Calculated properties

Nb4SiC2Sb in P-6m2 by DFT-HSE06 → D(E) averaged from about 0.2 eV below to about 0.2 eV above E_F 0.407 states/eV per atom